Calculations on a Zn atom (bonded to 4 O at 1.95 to 2.08 Å) in amorphous InGaZnO4 of low density (5.24 g/cm³) (defect-free, quenched sample 6) with HSE06 on r2SCAN geometries (remark: such values missed their lab check; a learned potential made the glass) yield a ⁶⁷Zn C_Q of -18.5 MHz.